Compound & Symmetry & System & measured & Functional & Result \\
\hline
VCo2NiSi2 & Pmn21 & (100) surface, 5.4 Å film & - & DFT-PBE & density of states within about 0.2 eV of the Fermi level 0.957 states/eV per atom \\
niobium phosphide & P-6m2 & (11-20) surface plane, 6.7 Å slab & - & DFT-PBEsol & density of states within about 0.2 eV of the Fermi level 0.649 states/eV per atom \\
TaYC2 & R-3m & - & - & DFT (LDA) & density of states within about 0.2 eV of the Fermi level 0.172 states/eV per atom \\
CuNiSe2S2 & P2/m & (110) surface plane, 11.6 Å slab & - & DFT-PBEsol & density of states within about 0.2 eV of the Fermi level 0.591 states/eV per atom \\
triiron aluminide & Fm-3m & - & ordered moment 1.46 μB (D03, for Fe, Fe1 site) & DFT (LDA) & density of states within about 0.2 eV of the Fermi level 0.972 states/eV per atom; mean Fermi velocity 2.245 10⁵ m/s; spin polarisation near the Fermi level -34.29 %; largest spin moment on one atom 2.294 μB \\
VO2 & - & (100) film, about 11 Å thick, with S for the outermost O & - & DFT (LDA) & density of states within about 0.2 eV of the Fermi level 0.666 states/eV per atom; spin polarisation near the Fermi level 14.67 % \\
Al3Ag & C2/m & (010) surface plane, 8.9 Å slab & - & PBE+D3(BJ) & density of states within about 0.2 eV of the Fermi level 0.320 states/eV per atom \\
PdAuSn2 & P-3m1 & - & - & DFT-PBE & density of states within about 0.2 eV of the Fermi level 0.327 states/eV per atom; mean Fermi velocity 10.27 10⁵ m/s \\
dihafnium sulfide & P63/mmc & - & - & DFT-PBE & density of states within about 0.2 eV of the Fermi level 0.420 states/eV per atom \\
L12 Pt3Nd & - & - & - & DFT (LDA) & density of states within about 0.2 eV of the Fermi level 4.078 states/eV per atom; mean Fermi velocity 0.675 10⁵ m/s; spin polarisation near the Fermi level 90.33 %; largest spin moment on one atom 2.838 μB \\
Au2Mn & I4/mmm & (001) surface plane, 8.7 Å slab & - & DFT (r2SCAN) & density of states within about 0.2 eV of the Fermi level 0.375 states/eV per atom; spin polarisation near the Fermi level -29.92 %; largest spin moment on one atom 4.225 μB \\
NiZr & - & slab model of the (001) surface, approx. thickness 8 Å, Al instead of the outermost Ni & - & DFT-PBE & density of states within about 0.2 eV of the Fermi level 0.962 states/eV per atom \\
Ni4GeSi & Pmn21 & (100) surface, 3.7 Å film & - & DFT-PBEsol & density of states within about 0.2 eV of the Fermi level 0.956 states/eV per atom \\
Ti2Ag2SiGe & Pmn21 & (100) surface plane, 5.7 Å slab & - & DFT (LDA) & density of states within about 0.2 eV of the Fermi level 0.797 states/eV per atom \\
MoTiN2 & P-6m2 & (11-20) surface plane, 5.7 Å slab & - & DFT-PBE & density of states within about 0.2 eV of the Fermi level 0.738 states/eV per atom \\
GaNi2Sb & Pmn21 & (100) surface plane, 7.3 Å slab & - & DFT-PBE & density of states within about 0.2 eV of the Fermi level 0.724 states/eV per atom \\
D019 AlZr3 & - & (0001) surface plane, 5.0 Å slab & - & DFT (r2SCAN) & density of states within about 0.2 eV of the Fermi level 1.854 states/eV per atom \\
Heusler Fe2MnSi & - & (110) surface plane, 5.8 Å slab & - & DFT (LDA) & density of states within about 0.2 eV of the Fermi level 1.147 states/eV per atom; spin polarisation near the Fermi level 38.14 %; largest spin moment on one atom 2.133 μB \\
Mn2CsP2 & I4/mmm & (101) surface plane, 7.4 Å slab & - & DFT (LDA) & density of states within about 0.2 eV of the Fermi level 0.563 states/eV per atom; spin polarisation near the Fermi level -52.99 %; largest spin moment on one atom 2.853 μB \\
WGeSi & - & slab model of the (100) surface, approx. thickness 8 Å, V instead of the outermost Ge & - & DFT-PBEsol & density of states within about 0.2 eV of the Fermi level 0.691 states/eV per atom; spin polarisation near the Fermi level 21.30 %; largest spin moment on one atom 0.975 μB \\
BiInNi2 & Pmn21 & (100) surface plane, 4.0 Å slab & - & optB88-vdW & density of states within about 0.2 eV of the Fermi level 0.845 states/eV per atom \\
RuNbO4 & Cmmm & (100) surface, 9.7 Å film & - & DFT-PBEsol & density of states within about 0.2 eV of the Fermi level 0.808 states/eV per atom \\
1T-chromium ditelluride & - & two-dimensional structure, 1L & - & DFT (LDA) & density of states within about 0.2 eV of the Fermi level 0.655 states/eV per atom; spin polarisation near the Fermi level 70.15 %; largest spin moment on one atom 2.856 μB \\
AlPd & - & slab model of the (001) surface, approx. thickness 7 Å, Ge instead of the outermost Al & - & DFT-PBEsol & density of states within about 0.2 eV of the Fermi level 0.332 states/eV per atom \\